Calculated properties

| Compound | Space group | System | Functional | Remark | Result |
|---|---|---|---|---|---|
| gas-phase dissociative ionization e⁻ + Ti(NMe2)3(SMe) → Ti(NMe2)2(SMe)⁺ (rearranged) + NMe2 + 2 e⁻ | - | - | ωB97M-V//ωB97X-D3(BJ) | not checked against measurements | reaction threshold energy from thermochemistry at 0 K 9.47 eV |
| monoclinic HfO2(-111) ALD starting surface with 2.3 terminal hydroxyls and 2.3 bridging hydroxyls (OH) per nm² | - | reaction Cr(CO)6 → Cr(CO)5* + CO (neutral ligand's displacement), lateral cell area of 1.31 nm² | ωB97M-V//r²SCAN+rVV10 | not checked against measurements | reaction energy ΔE, separated reactants → separated products -0.04 eV; reaction energy from separated reactants to adsorbed products, before desorption -0.63 eV; product desorption energy 0.59 eV |
| amorphous Ga2O3 (a-Ga2O3) | - | Ga atom (with a share of the trapped electrons; neighbours O at 1.88, 1.92 and 2.06 Å; nearest metal Ga at 2.54 Å; 1.38 Å from the defect) at an O vacancy holding one H (charge -1; as H on metal; the missing O was bonded to 3 Ga; nearest metals Ga at 1.4 Å, Ga at 1.5 Å, Ga at 2.6 Å, Ga at 2.8 Å and Ga at 3.4 Å) | r²SCAN ΔSCF | not checked against measurements; a learned potential made the glass; the structure isn't a minimum in HSE06; metals trap two of the electrons; without the cell's charged background, about 0.2 eV higher per unit of positive charge | Ga 2p chemical shift in binding energy, referenced to the average of all Ga sites in the defect-free film -0.38 eV |
| interstitial H in amorphous In-Nb oxide (In:Nb = 5:1) | - | mean over sites | DD-PBE0 | a learned potential made the glass; not checked against measurements; single trapped electrons weren't searched, and may be lower in hybrids; some of its traps are shallow in r2SCAN, and may ionise in a larger cell | charge-state transition level (+1/−1) under the CBM -0.19 eV; energy of the conduction band minimum relative to the (+1/-1) transition level, after any downhill hop at each charge -0.16 eV |
| low-density amorphous SiO2 | - | reaction Si-O + NH3 → Si-NH2 + H-O of one molecule with one Si-O bond, one typical bond, r = 1.63 Å, θ(Si–O–Si) = 127°, nearest neighbors of attacked Si: 4 O, of leaving O: 2 Si | rev-vdW-DF2 on r²SCAN+rVV10 geometries | not checked against measurements; the glass is a bond-switching model; other bonds change too | ΔE(free molecule + empty glass → pre-reaction complex) -0.53 eV |
| alpha-aluminium oxide | R-3c | W replacing Al, spin magnetic moments of 0 and 1 μB in charge states -3 and -4, respectively | DD-r²SCAN | one charge is never the lowest (negative U); a lower electronic state was found; an unsure charge correction; one vibration describes it poorly; a lower state was found; from an extrapolated curve; such barriers missed their lab check, and real ones can be far lower | electron capture barrier from Marcus theory (initial charge state -3) 0.05 eV |
| hydrogen-passivated silicon (110) surface outside the reaction site | - | reaction F* + H* → HF(g) (recombinative desorption) at two top atoms that face each other across a trough (Si-F and Ge-H), lateral cell area of 1.25 nm² | HSE06-D3(BJ)//r²SCAN+rVV10 with a ωB97M-V cluster correction | r2SCAN+rVV10 missed its lab check on barriers; the saddle may be that of another motion | E_act 2.89 eV; Ea,rev (from adsorbed products) 0.01 eV |
| protolysis Si(CH3)3(N(CH3)2) + PH3 → CH3Si(CH3)2PH2 + HN(CH3)2 (gas phase) | - | - | ωB97X-D3(BJ) | - | r(Si–N) of the reacting bond in the first reactant 1.74 angstrom; Mayer bond order in reactant 1 of the Si–N bond involved in the reaction 1.07; Si partial charge in the first reactant (Hirshfeld scheme) 0.41 e; r(H-P) for the reacting bond of reactant 2 1.42 angstrom; Mayer bond order (MBO) of the reactive H–P bond in the second reactant 0.98 |
| ferroelectric lithium tantalate | R3c | Fe in an interstitial position | DD-RSH-CAM | a lower state may be missing; a further charge may be stable; this method missed its lab check | lowest stable net charge 0.00 e |
| bilayer of α-In2Se3-type Ga2Te3 (fourfold side down) sliding from AbBcA BaAcB to AbBcA CbBaC stacking | - | site order: bottom to top, uppercase = anion | r²SCAN+rVV10 | not checked against measurements | magnitude of the vacuum-level difference across a freestanding α-In2Se3-type Ga2Te3 layer on this lattice 0.88 V |
| short-circuited ZrB2(0001)/Ga0.67Sc0.33N(0001)/ZrB2(0001) capacitor with a wurtzite film and Zr-terminated electrodes | - | 8 cation planes thick, ordered alloy with zigzag chains of the rarer cation, AlB2-type ZrB2 strained to fit the film, single domain, at the interface that the polarization points away from | r²SCAN+rVV10 | not checked against measurements; an interface reacted | interfacial separation (outermost film cations to first electrode plane) 2.41 angstrom; interface-plane rumpling on the electrode side 0.00 angstrom; net charge of the nearer electrode half by Bader partitioning, normalised to interface area 6.69 e/nm²; mean Bader charge q_Bader of the film's outermost N -1.80 e; height of the film's outermost N atom relative to its last cation plane 0.78 angstrom |
| 4H-silicon carbide | - | Sc–B complex (Sc_Si–B_Si), 4H polytype, charge -1, spin 1/2, on the hexagonal site of Si and the quasi-cubic site of Si, about Cs symmetry, nucleus: C with 1 B at 1.82 Å, 3 Si at 1.92 to 1.93 Å and 1 Sc at 2.81 Å, 2.97 Å from the atom with the most spin | r²SCAN on HSE06 geometries | - | local spin population from Voronoi analysis 0.052 electrons |
| cubic perovskite strontium titanium oxide | - | Pd in an interstitial position | r²SCAN with HSE06 band edges + a polaron self-interaction correction | a lower state may be missing | ZPL (h⁺ capture at q = +1) 2.49 eV; relaxation energy E_rel (hole capture, initial charge +1) 1.02 eV; average vibrational quantum for hole capture by a center of charge +1 61 meV; Huang–Rhys factor (lower bound) for hole capture in the +1 charge state 16.6; classical activation barrier to radiationless hole capture at a centre of charge +1 0.53 eV; luminescence band width at room temperature for capture of a hole by the defect with charge +1 0.65 eV |
| a-InZnO (In:Zn = 1:3) | - | O atom (bonded to 1 In and 3 Zn; 3.65 Å from the defect) at an O vacancy (charge +2; the missing O was bonded to 1 In and 3 Zn; nearest metals Zn at 2.1 Å, Zn at 2.1 Å, In at 2.5 Å, Zn at 2.8 Å and In at 3.3 Å) | r²SCAN | not checked against measurements; a learned potential made the glass; without the cell's charged background, about 0.2 eV higher per unit of positive charge; with the core hole its sign may differ | O 1s binding energy shift without final-state effects, relative to the O average in the defect-free film 0.21 eV; change in the atom's initial-state O 1s binding energy on introducing the defect 0.00 eV |
| the reaction MoCp(CO)2(NO)* → Mo(cyclo[CCHCHCHCH])(CO)2(NO)* + H* on Mo(321) precovered with 10.8 NH per nm² | - | 1.67 nm² cell | optB88-vdW//rev-vdW-DF2 | the same calculation in rev-vdW-DF2 missed its lab check on clean surfaces' barriers; the barrier may be far too high, as the path may not begin at the reactant's lowest pose | ETS relative to the gas-phase reactant -0.40 eV |
| zinc blende gallium(III) phosphide | - | Ir replacing Ga, spin state with total moment 0 μB for defect charge 0 and 1 μB for defect charge -1, metastable form of the defect at charge -1 | HSE06 | the spin is unsure | charge-state transition level (0/−1) referenced to the VBM 1.25 eV; charge-state transition level (0/−1) under the CBM 1.01 eV |